TPSS run on Al4Ga (No. 87) finished: theoretical bandgap energy = 0.0 eV
r2SCAN run on Cd2HgMgTe4 (Pmm2) finished: theoretical bandgap energy = 1.1 eV